r2SCAN predicts that the point defect Mn(Ir) in Mg-Ir-Bi compound Mg6IrBi2 [P31m, trigonal] (1/6 substitution) has a near-Fermi-level density of states (DOS, window half-width ≈ 0.4 eV) of 0.301 states/eV per atom, a spin polarisation in the vicinity of the Fermi level of -5.28 % and a maximum atom-resolved spin moment of 4.033 μB.
r2SCAN+SOC gives the point defect Ag(Mg) in Mg-Y-Pd compound MgYPd2 [P4/mmm, tetragonal] (1/8 substitution) a near-Fermi-level density of states (DOS, window half-width ≈ 0.4 eV) of 0.385 states/eV per atom.
r2SCAN predicts that the neutral point defect V(N) (4-fold site) in strontium hafnium nitride (SrHf2N3) [Immm, orthorhombic] (calculated in a cell of 30 atoms) has a near-Fermi-level density of states (DOS, window half-width ≈ 0.4 eV) of 0.293 states/eV per atom.
rVV10+SOC predicts that zirconium titanium selenide (ZrTiSe4) [P2/m, monoclinic] has a near-Fermi-level density of states (DOS, window half-width ≈ 0.4 eV) of 0.326 states/eV per atom.